DFT results

crystal; space group; theory; average of the 3 shortest interatomic distances from the Y site [Å]
YBaBS4; C2/m, No. 12; HSE; 2.756